Calculated properties

| Formula | Case | Functional | Remark | Result |
|---|---|---|---|---|
| α-cristobalite SiO2(101) with 4.9 single silanols per nm² | band of the bend of CH bonded to two C and Ru (mixed with the C-C stretch of CH bonded to two C and Ru; the 2nd highest in wavenumber of 3 such; 3 modes per cell) at the reacting site before the step O-Ru(EtCp)* + N2H4 → O-Ru(NHNH2)* + EtCpH (earlier: Ru(EtCp)(dmpd) binds at O-H and loses dmpd as Hdmpd; dmpd = 2,4-dimethylpentadienyl), 1.6 nm² cell | r2SCAN+rVV10 | such values missed their lab check in r2SCAN+rVV10 | harmonic wavenumber (intensity-weighted mean) 1021 cm-1; harmonic wavenumber with D in place of H 776 cm-1 |
| amorphous Si3N4 with 4.3 NH2 and 4.3 NH per nm² | band of the scissor of NH2 bonded to Si (2 modes per cell) at the reacting site after the step N-H* + Hf(NMe2)4 → N-Hf(NMe2)3* + HNMe2, 1.2 nm² cell | r2SCAN+rVV10 | such values missed their lab check in r2SCAN+rVV10; one small patch, and a learned potential made the glass; the product may have lower forms | harmonic wavenumber (intensity-weighted mean) 1539 cm-1; harmonic wavenumber with D in place of H 1156 cm-1 |
| OH-covered monoclinic HfO2(-111) (2.3 terminal OH nm⁻², 2.3 bridging OH nm⁻²) | band of the Hf-O stretch of OH bonded to Hf (3 modes per cell), cell covering 1.3 square nanometres | rev-vdW-DF2 | such values missed their lab check in r2SCAN+rVV10 | harmonic wavenumber (intensity-weighted mean) 517 cm-1 |